With transition-state theory on ωB97M-V//r2SCAN+rVV10, we obtain for dicarbonyl(cyclopentadienyl)cobalt adsorbed on a full inhibitor layer of bis(dimethylamino)dimethylsilane (bound by SiMe2(NMe2)2 + H* → SiC4H12N* + C2H7N; 2.1 per nm²), less one molecule per cell, on amorphous SiO2 with 4.1 OH/nm² (slab cell with a surface area of 1.45 nm²) (remark: not checked against measurements; one patch of a glass that a learned potential made; the reference layer relaxed to a lower form; the slab has a lower form; with estimated vibrations) a Arrhenius activation energy of molecular desorption (250 °C) of 0.61 eV, a log10 of the rate constant of molecular desorption in s⁻¹ (150 °C) of 9.9, a log10 of the rate constant of molecular desorption in s⁻¹ (250 °C) of 11.4 and a log10 of the rate constant of molecular desorption in s⁻¹ (350 °C) of 12.3. Calculations on H2 adsorbed on TiN(111), with a full layer of O in the places of the next N, and H on one O in three, carrying the product of O-H* + MoCp2H2 → O-MoH(C5H5)2* + H2 (slab cell with a surface area of 0.93 nm²) with transition-state theory on optB88-vdW//r2SCAN+rVV10 (remark: not checked against measurements; the precursor's own reaction is doubtful; the reference surface relaxed to a lower form) yield a Arrhenius activation energy of molecular desorption (250 °C) of 0.04 eV, a log10 of the rate constant of molecular desorption in s⁻¹ (150 °C) of 12.7, a log10 of the rate constant of molecular desorption in s⁻¹ (250 °C) of 12.8, a log10 of the rate constant of molecular desorption in s⁻¹ (350 °C) of 12.9 and a log10 of the rate constant of molecular desorption in s⁻¹ (450 °C) of 12.9. Calculations on MoCl5 adsorbed on a full inhibitor layer of aniline (bound by aniline + OH* → C6H6N* + H2O; 4.6 per nm²) on hydroxylated monoclinic HfO2(-111) surface with 2.3 terminal and 2.3 bridging OH groups per nm² (slab cell with a surface area of 1.31 nm²) with transition-state theory on optB88-vdW//r2SCAN+rVV10 (remark: not checked against measurements; with estimated vibrations) yield a Arrhenius activation energy of molecular desorption (400 °C) of 0.60 eV, a log10 of the rate constant of molecular desorption in s⁻¹ (250 °C) of 10.7, a log10 of the rate constant of molecular desorption in s⁻¹ (400 °C) of 12.0 and a log10 of the rate constant of molecular desorption in s⁻¹ (550 °C) of 12.8. Calculations on MoO2Cl2 adsorbed on a full inhibitor layer of (dimethylamino)dimethyl(3,3,3-trifluoropropyl)silane (bound by SiMe2(C2H4CF3)(NMe2) + H* → SiC5H10F3* + C2H7N; 1.8 per nm²), less one molecule per cell, on amorphous Al2O3 with 7.2 OH/nm² (slab cell with a surface area of 1.11 nm²) with transition-state theory on r2SCAN+rVV10 (remark: not checked against measurements; one patch of a glass that a learned potential made; the slab has a lower form; with estimated vibrations) yield a Arrhenius activation energy of molecular desorption (400 °C) of 1.51 eV, a log10 of the prefactor of molecular desorption in s⁻¹ (400 °C) of 17.8, a log10 of the rate constant of molecular desorption in s⁻¹ (250 °C) of 3.2, a log10 of the rate constant of molecular desorption in s⁻¹ (400 °C) of 6.4 and a log10 of the rate constant of molecular desorption in s⁻¹ (550 °C) of 8.5. Calculations on tris(cyclopentadienyl)lanthanum adsorbed on a full inhibitor layer of (dimethylamino)trimethylsilane (bound by SiMe3(NMe2) → SiC5H14N* + ½ H2; 2.0 per nm²), less one molecule per cell, on W(110) (clean surface) (slab cell with a surface area of 1.48 nm²) with transition-state theory on r2SCAN+rVV10 (remark: not checked against measurements; with estimated vibrations) yield a Arrhenius activation energy of molecular desorption (250 °C) of 2.73 eV, a log10 of the prefactor of molecular desorption in s⁻¹ (250 °C) of 19.6, a log10 of the rate constant of molecular desorption in s⁻¹ (150 °C) of -12.9, a log10 of the rate constant of molecular desorption in s⁻¹ (250 °C) of -6.7 and a log10 of the rate constant of molecular desorption in s⁻¹ (350 °C) of -2.5. Calculations on MoO2Cl2 adsorbed on a full inhibitor layer of phenylphosphonic acid (bound by PhPO3H2 → PC6H6O3* + ½ H2; 2.0 per nm²) on Mo(110) (clean surface) (slab cell with a surface area of 1.54 nm²) with transition-state theory on r2SCAN+rVV10 (remark: not checked against measurements; with estimated vibrations) yield a Arrhenius activation energy of molecular desorption (400 °C) of 2.50 eV, a log10 of the prefactor of molecular desorption in s⁻¹ (400 °C) of 18.2, a log10 of the rate constant of molecular desorption in s⁻¹ (250 °C) of -6.0, a log10 of the rate constant of molecular desorption in s⁻¹ (400 °C) of -0.6 and a log10 of the rate constant of molecular desorption in s⁻¹ (550 °C) of 2.8. Calculations on tricarbonyl(trimethylenemethane)ruthenium adsorbed on a full inhibitor layer of imidazole (bound by imidazole → C3H3N2* + ½ H2; 4.4 per nm²), less one molecule per cell, on Ru(0001) (clean surface) (slab cell with a surface area of 1.57 nm²) with transition-state theory on r2SCAN+rVV10 (remark: not checked against measurements; with estimated vibrations) yield a Arrhenius activation energy of molecular desorption (250 °C) of 0.71 eV, a log10 of the prefactor of molecular desorption in s⁻¹ (250 °C) of 17.6, a log10 of the rate constant of molecular desorption in s⁻¹ (150 °C) of 9.1, a log10 of the rate constant of molecular desorption in s⁻¹ (250 °C) of 10.7 and a log10 of the rate constant of molecular desorption in s⁻¹ (350 °C) of 11.8.